Formula & Symmetry & Method & Effective mass of electrons [m_0] \\
\hline
monoclinic C14H8N2 & P21/c & r2SCAN+rVV10 & 3.40 \\
cubic Cl6Fr2Np & Fm-3m & r2SCAN+rVV10 & 9.00 \\
orthorhombic N3NpRa2 & Cmme & r2SCAN meta-GGA & 2.50 \\
TlSbH2F8 & C2/m & r2SCAN+rVV10 & 0.93 \\
monoclinic FO4SrTc & C2/m & r2SCAN meta-GGA & 3.70 \\
C16H14N4O5 & P-1 & r2SCAN+rVV10 & 3.70 \\
orthorhombic C11H10Cl2N2O9 & P21212 & r2SCAN+rVV10 & 4.50 \\
hexagonal HHoS & P-6m2 & r2SCAN meta-GGA & 0.30 \\
trigonal Al2O8Sr3Ti & P-3m1 & r2SCAN meta-GGA & 5.20 \\
monoclinic AsNaS2 & P21/c & r2SCAN meta-GGA & 0.62 \\
monoclinic Cl6CsRb2Tl3 & C2/m & r2SCAN+rVV10 & 0.51 \\
rhombohedral Cu2Li7N3 & R-3m & r2SCAN meta-GGA & 0.24 \\
K2Zr(IO3)6 & R-3 & r2SCAN meta-GGA & 2.40 \\
PbIn2CrF8 & P-1 & r2SCAN+U & 0.77 \\
tetragonal CaCd4O5 & I4/m & r2SCAN meta-GGA & 0.22 \\
tetragonal Br2ClKMn & P4/mmm & r2SCAN+U+rVV10 & 0.34 \\
orthorhombic Bi2O7Sr2 & Imma & r2SCAN meta-GGA & 0.31 \\
La2WO4(TeO3)2 & C2/c & r2SCAN meta-GGA & 3.70 \\
rhombohedral B2CaO6Sn & R-3 & r2SCAN meta-GGA & 0.72 \\
orthorhombic barium monoferrite & Cmc21 & r2SCAN+U & 48.00 \\
monoclinic GeLiS3Sc & P21/m & r2SCAN+rVV10 & 1.00 \\
rhombohedral K3O3PS & R3c & r2SCAN meta-GGA & 0.47 \\
monoclinic Lu15O24Y & C2 & r2SCAN meta-GGA & 0.46 \\
triclinic F11OV4 & P1 & r2SCAN+U & 14.00 \\
monoclinic GeSe4Sn3 & Pm & r2SCAN+rVV10 & 0.29 \\
orthorhombic BaNaO4Pa & Imma & r2SCAN meta-GGA & 3.90 \\
monoclinic Mg(NO3)2·6H2O & P21/c & r2SCAN+rVV10 & 23.00 \\
triclinic Cr2O14P4Ra & P-1 & r2SCAN+U & 3.40 \\
CsPaV2O7 & P4/mmm & r2SCAN meta-GGA & 6.80 \\
monoclinic NpRb3Sc2Te6 & C2/m & r2SCAN+rVV10 & 0.72 \\
monoclinic K3O6Rb2Ru & C2/m & r2SCAN meta-GGA & 7.30 \\
Li2SrMnBr6 & R3 & r2SCAN+U+rVV10 & 13.00 \\